crystal & case & theory & remark & ν̃_harm [cm^-1] \\
\hline
amorphous SiO$_{2}$ surface model (OH coverage = 4.1 nm⁻²) & band of the rock of CH2 bonded to C and N (mixed with the rock of CH3 bonded to C; rock of CH3 bonded to N; the higher in wavenumber of 2 such; one mode per cell) at the reacting site before the step O-H* + (O)2Hf(NEtMe)2* → (O)3Hf(NEtMe)* + HNEtMe (earlier: Hf(NEtMe)4 binds at O-H and loses NEtMe as HNEtMe, then the grafted group loses NEtMe as HNEtMe to another O-H), lateral cell size 1.5 nm² & r²SCAN+rVV10 & such values missed their lab check in r2SCAN+rVV10; one small patch, and a learned potential made the glass & 1165 \\